Calculated properties

HSE run on Mn1 Ru2 Ta3, (110) thin film, thickness of about 9 Å, with substitution of the outermost Mn by Fe finished: calculated band gap = 0.0 eV
r²SCAN run on Ga1 Ge1 Y1 [P3m1, trigonal], (112̄0) slab, 6.2 Å thick (remark: doubtful: the cell's symmetry or starting geometry may have kept it from a lower structure) finished: work function = 4.2 eV
r²SCAN run on ZrTi2Nb3Ni9 [P1] finished: density of states within about 0.4 eV of the Fermi level = 0.874 states/eV per atom, energy of mixing from Ti2Nb4Ni9 and Zr4Ti2Ni9 in the Cm structure = 4.836 meV/atom
r²SCAN-L run on Al1 Ca2 Zn3 [P6₃/mmc, hexagonal], Au at the Zn position, substitution level 1/18 (remark: doubtful: it includes the strain energy of another functional's geometry) finished: substitution energy = -0.9 eV
GGA-PBEsol run on cesium hexachloroniobate(V) [R3̄m, rhombohedral], Hf at the Nb position, substitution level 1/4 finished: calculated widest gap near the Fermi level = 1.967 eV, calculated gap between filled and empty levels = 0.000 eV
SevenNet-l3i5 (machine-learned potential) run on Ge3 Hf5 [P6₃/mcm, hexagonal], Ni at the Ge position, substitution level 1/12 finished: substitution energy = 0.9 eV
HSE run on As2 Ba1 Li2 [I4/mmm, tetragonal] finished: calculated widest gap near the Fermi level = 0.625 eV, calculated gap between filled and empty levels = 0.625 eV
LDA run on RhCo5Ni4 [P1], Cu substituting for Ni (site 2 of 4), 1 in 12 finished: density of states within about 0.4 eV of the Fermi level = 1.324 states/eV per atom, spin polarisation near the Fermi level = -46.40 %, net spin moment of the cell = 33.39 μB, largest spin moment on one atom = 1.663 μB
HSE run on full-Heusler Ba₂AuSb, (110) slab, 5.7 Å thick finished: electron affinity = 2.3 eV
vdW-DF3-opt1 run on Au1 Rh1 Zr1 [I4mm, tetragonal], Cu at the Rh position, substitution level 1/9 finished: density of states within about 0.4 eV of the Fermi level = 0.526 states/eV per atom
PET-OMAD-S (machine-learned potential) run on B1 C3 V2 W2 [Cm, monoclinic] finished: formation energy = 0.0 eV/atom
r²SCAN run on Ba2 Cu1 Ge3 [Fmmm, orthorhombic], neutral Cu-on-Ge antisite (site 1 of 2), 24-site supercell finished: density of states within about 0.4 eV of the Fermi level = 0.422 states/eV per atom